P6_3mc CdSe(10-10) grown on Fdd2 Ag2O3(110) / r2SCAN+rVV10 / work of separation: 1.73 J m⁻² / shortest film–substrate distance: 1.74 Å / interfacial dipole shift: -0.94 eV
C2/m Al2O3(100) grown on F-43m BAs(110) / r2SCAN+rVV10 / work of separation: 0.30 J m⁻² / shortest film–substrate distance: 3.13 Å / interfacial dipole shift: 0.04 eV
Pm-3n Nb3Pt(100) grown on I4_1/amd Mg2NF(101) / r2SCAN+rVV10 (remark: this method failed a lab check: work of separation) / work of separation: 1.86 J m⁻²
P-3m1 CaI2(0001) grown on R-3m RbPrSe2(0001) / r2SCAN+rVV10 / work of separation: 0.15 J m⁻² / shortest film–substrate distance: 3.87 Å / interfacial dipole shift: 0.74 eV
R-3m RbSmSe2(10-11) on P-4m2 InGaP2(112) [zincblende (110)] / r2SCAN+rVV10 / work of separation: 0.54 J m⁻² / shortest film–substrate distance: 2.49 Å / interfacial dipole shift: -1.48 eV
Pnma YScO3(100) grown on C2/c Y2MoO6(010) / r2SCAN+rVV10 / work of separation: 2.05 J m⁻² / shortest film–substrate distance: 2.02 Å / interfacial dipole shift: -0.55 eV
I4/mmm SrO2(001) grown on Pbcn CaNb2O6(010) / r2SCAN+rVV10 / work of separation: 0.97 J m⁻² / shortest film–substrate distance: 2.17 Å / interfacial dipole shift: -1.38 eV
I4/mcm Zr2Ni(101) on 4H SiC(11-20) / r2SCAN+rVV10 (remark: this method failed a lab check: work of separation) / work of separation: 3.63 J m⁻²
Zn(0001) on Si-ended CoSi(111) (FeSi structure) / r2SCAN+rVV10 / work of separation: 2.40 J m⁻² / effective work of adhesion min(W_sep, 2γ_metal): 1.15 J m⁻² / Young's contact angle: 0 ° / film–substrate separation: 1.46 Å
I4/mmm SrO2(001) grown on P4mm PbTiO3(100) / r2SCAN+rVV10 / work of separation: 0.73 J m⁻² / shortest film–substrate distance: 2.01 Å / interfacial dipole shift: -0.60 eV
Cmcm ScGe2(010) grown on P4/nmm WO3(001) / r2SCAN+rVV10 (remark: this method failed a lab check: work of separation) / work of separation: 2.12 J m⁻²
P4_2/mnm FeF2(001) grown on R-3m MgAl2Se4(0001) / r2SCAN+rVV10 / work of separation: 0.45 J m⁻² / shortest film–substrate distance: 2.63 Å / interfacial dipole shift: 0.29 eV